Within r²SCAN, a gold dopant on a palladium site (site 2 of 3) in monoclinic Hf₄RhPd₃ (Pm) (1 in 12) is found to have a unit-cell edge length a of 5.410 Å, a unit-cell edge length b of 4.403 Å, a unit-cell parameter c of 6.171 Å, a mean distance between the dopant and its 11 nearest neighbours of 2.926 Å and a ΔV_atom/V_atom of 0.501 %. Within r²SCAN, an iodine dopant on a sulfur site (site 1 of 3) in orthorhombic Pb₅CdS₃Se₃ (Pmm2) (1 in 6) is found to have a unit-cell edge length a of 4.259 Å, a unit-cell edge length b of 6.139 Å, a unit-cell parameter c of 13.00 Å, a mean distance between the dopant and its 6 nearest neighbours of 3.318 Å and a ΔV_atom/V_atom of 5.090 %. A phosphorus dopant on a selenium site (site 4 of 8) in a sheet of ordered Hf₀.₆Zr₀.₄S₀.₄Se₁.₆ (12.5% P) was studied in r²SCAN, where its unit-cell edge length a equals 3.729 Å, its unit-cell edge length b equals 32.50 Å, its thickness between the outermost atoms equals 3.261 Å, its mean distance between the dopant and its 3 nearest neighbours equals 2.583 Å and its relative change in area per atom equals -1.106 %. A nickel dopant on a zinc site in hexagonal CaZnGe (P6₃/mmc) (1 in 8) was studied in r²SCAN, where its unit-cell edge length a equals 4.208 Å, its unit-cell parameter c equals 8.429 Å, its mean distance between the dopant and its 3 nearest neighbours equals 2.339 Å and its ΔV_atom/V_atom equals -0.358 %. Within r²SCAN, As substituting for P (7-fold site) in Sc3P2 (Pnma) (1 in 16) is found to have a unit-cell edge length a of 6.958 Å, a unit-cell edge length b of 3.776 Å, a unit-cell parameter c of 14.46 Å, a mean distance between the dopant and its 7 nearest neighbours of 2.717 Å and a ΔV_atom/V_atom of 0.504 %. Within r²SCAN, orthorhombic PbClBr (Pnma) is found to have a unit-cell edge length a of 7.836 Å, a unit-cell edge length b of 4.617 Å, a unit-cell parameter c of 9.310 Å, a ρ of 6.361 g/cc, an average nearest-neighbour interatomic distance of 2.939 Å and a min. internuclear distance of 2.904 Å. Within r²SCAN, a lead dopant on an indium site in hexagonal Ni₃In (P6₃/mmc) (1 in 6) is found to have a unit-cell edge length a of 5.307 Å, a unit-cell parameter c of 4.189 Å, a mean distance between the dopant and its 12 nearest neighbours of 2.675 Å and a ΔV_atom/V_atom of 0.870 %. Within r²SCAN, orthorhombic K₂Ag₂TiSe₄ (C222) is found to have a unit-cell edge length a of 6.130 Å, a unit-cell edge length b of 13.49 Å and a unit-cell parameter c of 6.094 Å. rhombohedral Ca₂Rh₃Zn (R3̄m) was studied in r²SCAN, where its unit-cell edge length a equals 5.431 Å and its unit-cell parameter c equals 12.42 Å. Within r²SCAN, Cl substituting for S in Cd4STe3 (Pmm2) (1 in 4) is found to have a unit-cell edge length a of 4.586 Å, a unit-cell edge length b of 9.108 Å, a unit-cell parameter c of 6.342 Å, a mean distance between the dopant and its 4 nearest neighbours of 2.858 Å and a ΔV_atom/V_atom of 1.908 %. Within HSE, Cd4Zn4S5Te3 (P3m1) is found to have a unit-cell edge length a of 4.183 Å and a unit-cell parameter c of 27.49 Å. Within r²SCAN, a magnesium dopant on a silicon site in hexagonal SiO₂ (P6₃22) (1 in 12) is found to have a unit-cell edge length a of 5.098 Å, a unit-cell parameter c of 8.711 Å, a mean distance between the dopant and its 4 nearest neighbours of 1.914 Å and a ΔV_atom/V_atom of 4.232 %. Within GGA-PBEsol, rhombohedral K₄PbF₆ (R3̄c) is found to have a unit-cell edge length a of 10.65 Å and a unit-cell parameter c of 13.06 Å. A germanium dopant on a silicon site in langasite-type Sr₃Fe₃Si₂NbO₁₄ (1 in 6) was studied in r²SCAN (remark: not the ground state), where its unit-cell edge length a equals 8.328 Å, its unit-cell parameter c equals 5.150 Å, its mean distance between the dopant and its 4 nearest neighbours equals 1.757 Å and its ΔV_atom/V_atom equals 0.437 %. Within r²SCAN, a nitrogen dopant on an oxygen site (site 6 of 8) in orthorhombic HfTi₂GeO₈ (Pmm2) (1 in 32) is found to have a unit-cell edge length a of 3.793 Å, a unit-cell edge length b of 3.801 Å, a unit-cell parameter c of 9.888 Å, a mean distance between the dopant and its 5 nearest neighbours of 2.228 Å and a ΔV_atom/V_atom of 0.327 %. Within GGA-PBEsol, orthorhombic Fe₂CoAl (Pmmm) is found to have a unit-cell edge length a of 2.813 Å, a unit-cell edge length b of 3.935 Å and a unit-cell parameter c of 4.003 Å.